DFT results

Calculations on adsorbed SiHBr₃ on silicon-terminated MoSi₂(101̄1) (hexagonal polymorph) with rev-vdW-DF2 yield a zero-point energy change on adsorption of 0.02 eV, a net Bader charge on the adsorbate of -0.02 e, a work function change on adsorption (one adsorbate per 1.07 nm²) of -0.36 eV and a highest harmonic wavenumber of the adsorbate of 2210 cm-1. With RPBE, we obtain for adsorbed H₂O on clean TaC(100) (adsorbed as the whole molecule, 0.78 per square nanometre) (remark: the same calculation in r2SCAN+rVV10 missed its lab check) an adsorption energy (negative if bound) of -0.33 eV. Calculations on thermal ALD of Mo on Mo(110) using MoO₂Br₂ and NH₃ (doses: 10 Pa for 2 s then 100 Pa for 10 s, with 5 s purges) with a mean-field microkinetic model on optB88-vdW//rev-vdW-DF2 (worse than guessing on published processes) (remark: this model missed its lab check; saturation is unsure, as dense layers rebuild the surface; no growth of Mo, with solid MoO2 favoured; that may be false, as this functional puts deposition too far uphill) yield a net Mo growth per cycle (400 °C) of 0.00 atoms/nm². Calculations on the reaction P(SiH3)3(g) + Cl* → P(SiH3)2* + SiH3Cl(g) (exchange with a surface group; the two bonds swap partners) at a surface Ge atom on Cl/Ge(001)-(2×1) (surface cell area 2.56 nm²) with ωB97M-V//r²SCAN+rVV10 with a CCSD(T) cluster correction (remark: not checked against measurements) yield an adsorption energy before reaction (negative if bound) of -0.48 eV, a reaction energy (from the separated reactants to the separated products) of -0.64 eV, a reaction energy (from the separated reactants to the adsorbed products, before desorption) of -0.86 eV and a desorption energy of the gaseous product of 0.22 eV. With rev-vdW-DF2//r²SCAN+rVV10, we obtain for tricarbonyl(trimethylenemethane)ruthenium adsorbed on a full inhibitor layer of pyridine (bound by pyridine → pyridine*; 2.5 per nm²), less one molecule per cell, on pristine Ru(0001) (1.57 nm² surface unit cell) (remark: not checked against measurements) a molecular adsorption energy (negative if bound) of -2.51 eV. Calculations on an O atom (bonded to 1 Ga and 3 Zn; 3.23 Å from the defect) at an O vacancy holding one H (charge +1; as H on metal; the missing O was bonded to 1 In, 1 Ga and 1 Zn; nearest metals Ga at 1.8 Å, Zn at 1.9 Å, In at 2.2 Å, In at 3.5 Å and Ga at 3.5 Å) in amorphous indium gallium zinc oxide with an atomic ratio of In:Ga:Zn = 2:1:2 with LAK on r²SCAN geometries (remark: such values missed their lab check; a learned potential made the glass) yield a quadrupole coupling C_Q of ¹⁷O of 1.03 MHz. With transition-state theory on ωB97M-V//r²SCAN+rVV10, we obtain for the reaction HfCl4 → HfCl3* + Cl* at a full inhibitor layer of iodoethane (bound by EtI → C2H5* + I*; 1.7 per nm²), less one molecule per cell, on amorphous HfO₂ surface bearing 6.7 OH groups per nm² (1.19 nm² slab cell, gas phase at 10 Pa) (remark: not checked against measurements; one patch of a glass that a learned potential made; the product can fall back, so it assumes a further step that takes 1 s; with estimated vibrations) a log10 of the net rate per site in s⁻¹, ignoring competing reactions (150 °C) of -15.8, a log10 of the net rate per site in s⁻¹, ignoring competing reactions (250 °C) of -12.6 and a log10 of the net rate per site in s⁻¹, ignoring competing reactions (350 °C) of -10.4. With r²SCAN+rVV10, we obtain for a w-Al₀.₈₆Sc₀.₁₄N(0001) capacitor (Pt(111) electrodes, shorted, V = 0) (8 cation layers thick, ordered alloy with zigzag minority-cation chains, fcc Pt strained to match the film, abrupt interfaces, single domain, layers numbered from the interface the polarization points away from) (remark: not checked against measurements) a mean cation Bader charge in cation plane 7 of 2.32 e and a mean cation Bader charge in cation plane 8 of 2.28 e. With DFT (PBEsol), we obtain for Ti on W's site at the 1/2⟨111⟩ screw dislocation in W (space group Im-3m) (Burgers vector 1/2⟨111⟩, line along ⟨111⟩, one defect per 8.2 Å of line) (remark: the same calculation in r2SCAN missed its lab check; only the best place tried, as it's hardly bound or is repelled) a binding energy to the dislocation (positive if they attract) of 0.00 eV. Calculations on the transition state of the gas-phase protolysis RuOF4 + HCl → RuOClF3 + HF (singlet path) with ωB97X-D3(BJ) yield a H-F distance (forming bond) of 1.37 Å and a H-F Mayer bond order (forming bond) of 0.22. Calculations on Cl migration by the interstitial mechanism in NiSi (space group Pnma) (at rest Cl takes a site of Si and pushes that atom out, at the highest saddle for diffusion along [100], Cl next to 2 Ni and 2 Si, host Si displaced off the lattice sites) with r2SCAN meta-GGA (remark: rough, from a coarse k-mesh) yield a relaxation volume of 25.7 Å³. With RPBE ΔSCF on r²SCAN+rVV10 geometries, we obtain for a surface Ta atom (bonded to 5 N, and to O of the adsorbate; 0.5 Å below the adsorbate-free surface's top heavy atom) beside reacted acetic acid (split into C2H3O (on Ta) and OH (on Ta)) on distorted, bare (100) slab of cubic TaN (surface coverage 0.65 nm⁻²) (remark: its lab check passed, but had no case like this; the thin slab distorts; the surface is metastable, as it has a lower form; the slab is probably too thin, so it may be 0.4 eV off; its calibration, in a metal, may not carry over; other products may be lower) a core-level Ta 4f7/2 binding energy (from the Fermi level, calibrated to one measured line) of 24.23 eV. With r²SCAN with semicore states, we obtain for an O atom (bonded to 2 In and 2 Zn at 1.97 to 2.21 Å) in low-density amorphous structure of InGaZnO₄ at 5.53 grams per cubic centimetre (quenched, defect-free, sample ID 3) (remark: such values missed their lab check; a learned potential made the glass) a quadrupole coupling C_Q of ¹⁷O of -1.25 MHz. Calculations on In on Si's site next to Sn on Si's site in diamond cubic Si (space group Fd-3m) (charge 0, spin 1/2, about C3v symmetry, nucleus: Si with 3 Si at 2.33 to 2.35 Å and 1 In at 2.51 Å, 4.14 Å from the atom with the most spin, mean of 3 alike) with HSE06 hybrid DFT (remark: the isotropic part lacks core polarization) yield an isotropic ²⁹Si hyperfine coupling a of -0.46 MHz and an axial ²⁹Si hyperfine coupling b (A∥ = a + 2b) of -3.84 MHz. With harmonic transition-state theory on r²SCAN+rVV10//rev-vdW-DF2, we obtain for the loss of one I atom from adsorbed Ti(NH₃)I₃ to the N/Ti-terminated TiN(100) surface, leaving Ti(NH₃)I₂* and I* (remark: the same calculation in rev-vdW-DF2 missed its lab check on barriers) a log10 of the forward rate constant in s⁻¹ (200 °C) of 6.5, a log10 of the forward rate constant in s⁻¹ (300 °C) of 7.7, a log10 of the forward rate constant in s⁻¹ (400 °C) of 8.5 and a log10 of the backward rate constant in s⁻¹ (300 °C, per site at unit coverages) of 12.1. Calculations on the reaction RhHCl(g) → RhH(g) + Cl(g) with CCSD(T)//ωB97X-D3(BJ) (remark: not checked against measurements) yield a bond dissociation energy at 0 K of 3.19 eV.